Task: estimate the r2SCAN+rVV10 result for BiSn2Se2I3 (C2/m).
Answer: D_calc 5.95 g/cm3, formation energy with respect to competing phases 13 meV atom⁻¹ and cohesive energy Ec 2.89 eV atom⁻¹